Simulation summary

ordered Hf0.5Zr0.5O2 (space group Cmmm), K_i by DD-RSH-CAM (remark: this charge state isn't settled) -> distance from the K atom to its nearest neighbour, O (charge +1) 2.26 Å, distance from the K atom to its nearest neighbour, O (charge -2) 2.26 Å, distance from the K atom to its nearest neighbour, O (charge -3) 2.27 Å